| formula | space group | method | atomic volume [Å³/atom] |
|---|---|---|---|
| FePtNi | P3m1 | PET-OMat-S (machine-learned potential) | 13.1 |
| In₃Pb | No. 65 | GGA-PBEsol | 26.8 |